## ScInO3 (#155)
DFT-PBE results
hole effective mass (harmonic mean over directions): 1.455 m0

## FePtCo6 (P4/mmm)
EAM (force field) results
GH: 50.17 GPa
aggregate Young's modulus Y (VRH): 137.4 GPa
C11: 217.1 GPa
C12: 150.7 GPa
C13: 165.4 GPa
C33: 184.9 GPa

## Ba3B2As4 (#19), ε_biax = +1% in the (010) plane
SevenNet-l3i5+D3(BJ) (machine-learned potential) results
average volume per atom: 31.0 A^3/atom

## Ru11Pt (#25)
DFT (LDA) results
density of electronic states g(E) within roughly 0.4 eV on either side of the Fermi level: 0.870 states/eV per atom

## La2FeTiO6 (#225)
DFT (r2SCAN) results
net magnetic moment μ: 0.40 μ_B/atom

## PX-phase PbTiO3, ε_biax = -2.25% in the (110) plane
PBE0 results
calculated band gap: 4.49 eV

## CoNiAl (#216)
DFT-PBEsol results
remark: without LO-TO splitting
highest phonon wavenumber at q = 0 (without LO–TO splitting): 327 1/cm

## WP (P-6m2)
DFT-PBE results
density of electronic states g(E) within roughly 0.2 eV on either side of the Fermi level: 0.399 states/eV per atom
mean carrier speed at the Fermi energy: 6.586 10⁵ m/s